Simulation summary

Mg_1 on Ir(100) by r2SCAN+rVV10 → nearest-neighbor Ir distance at the saddle point of the minimum-barrier hop 2.54 Å, hTS of the easiest hop (zero at the clean surface's outermost atom) 2.12 Å, Bader charge at the saddle point for the most favorable hop 1.37 e, magnitude of the adatom's Hirshfeld spin moment at the transition state of the lowest-barrier hop 0.00 μ_B